First-principles data

According to r²SCAN, a tetragonal AlPt2Zn(001) slab [No. 123] (top layer a half layer of Zn, then Pt) has a vertical relaxation of surface zinc (negative towards the centre of the slab) of -0.28 Å.
According to r2SCAN+U, a monoclinic Ba2O4V(001) slab [No. 14] (top layer Ba, then O) (remark: The ionisation energy lies outside the usual range, so it may be wrong) has a vertical relaxation of surface barium (negative towards the centre of the slab) of -0.13 Å.
At the r²SCAN level, the (201) surface of Zr2Ni2In [P4/mbm] (ending in Ni over Zr) shows a vertical relaxation of surface nickel (negative towards the centre of the slab) of -0.27 Å.
At the r²SCAN level, the (100) surface of PbIn2S4 [Pnma] (ending in S over In) shows a vertical relaxation of surface sulfur (negative towards the centre of the slab) of 0.30 Å.
According to r²SCAN, the (100) surface of TiW7 [Im-3m] (ending in half a plane of W over TiW3) has a vertical relaxation of surface tungsten (negative towards the centre of the slab) of -0.25 Å.
At the r²SCAN level, a monoclinic O5PSb(11-1) slab [No. 15] (top layer a half layer of Sb, then O) shows a vertical relaxation of surface antimony (negative towards the centre of the slab) of -0.03 Å.
According to r²SCAN, an orthorhombic CaH2(001) slab (top layer H, then Ca) has a vertical relaxation of surface hydrogen (negative towards the centre of the slab) of -0.14 Å.
At the r²SCAN level, an orthorhombic PtSc3Si3(001) slab [No. 62] (top layer Si, then Sc) shows a vertical relaxation of surface silicon (negative towards the centre of the slab) of -0.14 Å.
According to r²SCAN, an orthorhombic O12P4Sn(010) slab [No. 60] (top layer SnP2O4, then 2 O) has a vertical relaxation of surface tin (negative towards the centre of the slab) of -1.03 Å and a vertical relaxation of surface phosphorus (negative towards the centre of the slab) of -0.62 Å.
According to r²SCAN, a triclinic B2BaMg2O6(001) slab [No. 2] (top layer MgO, then B) has a vertical relaxation of surface oxygen (negative towards the centre of the slab) of -1.05 Å and a vertical relaxation of surface magnesium (negative towards the centre of the slab) of -0.28 Å.
According to r²SCAN, a wurtzite-stannite CdCu2S4Si(110) slab (top layer CdS, then CuS) has a vertical relaxation of surface sulfur (negative towards the centre of the slab) of 0.08 Å and a vertical relaxation of surface cadmium (negative towards the centre of the slab) of -0.59 Å.
According to r²SCAN, a hexagonal K6MgO4(10-10) slab [No. 186] (top layer K, then 2 K) (remark: The ionisation energy lies outside the usual range, so it may be wrong) has a vertical relaxation of surface potassium (negative towards the centre of the slab) of 0.16 Å.
At the r²SCAN level, an orthorhombic B2CeRu2(001) slab [No. 70] (top layer Ru, then CeB2) shows a vertical relaxation of surface ruthenium (negative towards the centre of the slab) of -0.39 Å.
At the r2SCAN+rVV10 level, a monoclinic ScSrTe4Y(001) slab [No. 10] (top layer a half layer of Sr, then 2 Te) shows a vertical relaxation of surface strontium (negative towards the centre of the slab) of -0.41 Å.
At the r²SCAN level, an orthorhombic CoPSc(101) slab [No. 62] (top layer ScP, then Sc) shows a vertical relaxation of surface scandium (negative towards the centre of the slab) of -0.07 Å and a vertical relaxation of surface phosphorus (negative towards the centre of the slab) of -0.10 Å.
At the r²SCAN level, the (100) surface of MoSi2 [Pnma] (ending in Si over Si and 2 Mo) shows a vertical relaxation of surface silicon (negative towards the centre of the slab) of -0.15 Å.
At the r²SCAN level, the (102) surface of RbLiO [Pnma] (ending in Li over Rb) shows a vertical relaxation of surface lithium (negative towards the centre of the slab) of -0.07 Å.
At the r²SCAN level, a monoclinic As2Ba2O8Pd(001) slab [No. 12] (top layer O, then O and Ba) shows a vertical relaxation of surface oxygen (negative towards the centre of the slab) of -0.08 Å.
At the r²SCAN level, a monoclinic Al4MgO7(001) slab [No. 15] (top layer O, then 2 O) shows a vertical relaxation of surface oxygen (negative towards the centre of the slab) of -0.05 Å.
At the r2SCAN+rVV10 level, the (11-1) surface of SnMoO2 [C2/m] (ending in O over SnMo) shows a vertical relaxation of surface oxygen (negative towards the centre of the slab) of -0.47 Å.
According to r²SCAN, a triclinic AgLaO8Se2(010) slab [No. 2] (top layer O, then O and AgO) has a vertical relaxation of surface oxygen (negative towards the centre of the slab) of -0.11 Å.
At the r²SCAN level, a 6H-SeZn(10-10) slab [No. 186] (top layer SeZn, then SeZn) shows a vertical relaxation of surface selenium (negative towards the centre of the slab) of 0.23 Å.
According to r²SCAN, a V-phase AlSc2Si2(310) slab (top layer Si, then Sc) has a vertical relaxation of surface silicon (negative towards the centre of the slab) of 0.01 Å.
At the r2SCAN+rVV10 level, a monoclinic Ag3RbTe2(111) slab [No. 12] (top layer Ag, then Te) shows a vertical relaxation of surface silver (negative towards the centre of the slab) of -0.53 Å.
According to r²SCAN, the (100) surface of MgMo2Si2 [P4/mbm] (ending in half a plane of Mg over Si) has a vertical relaxation of surface magnesium (negative towards the centre of the slab) of 0.05 Å.
According to r²SCAN, a bilayer Ruddlesden–Popper La3Ni2O7(100) slab [No. 63] (top layer O, then La) has a vertical relaxation of surface oxygen (negative towards the centre of the slab) of -0.05 Å.
According to r²SCAN, an orthorhombic LaMg4Pd(101) slab [No. 51] (top layer a half layer of Mg, then La) has a vertical relaxation of surface magnesium (negative towards the centre of the slab) of -0.09 Å.
At the r²SCAN level, a cubic F6HfPd(100) slab [No. 225] (top layer F, then PdHfF4) shows a vertical relaxation of surface fluorine (negative towards the centre of the slab) of -0.03 Å.
According to r2SCAN+rVV10, a trigonal SSeW(0001) slab [No. 164] (top layer Se, then W) has a vertical relaxation of surface selenium (negative towards the centre of the slab) of 0.00 Å.
According to r2SCAN+U, a monoclinic AlGa2O6V(110) slab [No. 15] (top layer O, then V) has a vertical relaxation of surface oxygen (negative towards the centre of the slab) of -0.03 Å.
At the r2SCAN+rVV10 level, a rhombohedral ordered Sn0.25Ge0.75Te(11-20) slab [No. 160] (top layer a half layer of Ge2Te2, then SnGeTe2) shows a vertical relaxation of surface germanium (negative towards the centre of the slab) of -0.39 Å and a vertical relaxation of surface tellurium (negative towards the centre of the slab) of -0.09 Å.
At the r²SCAN level, the (010) surface of GeO2 [Pna21] (ending in O over Ge, O and O) shows a vertical relaxation of surface oxygen (negative towards the centre of the slab) of 0.49 Å.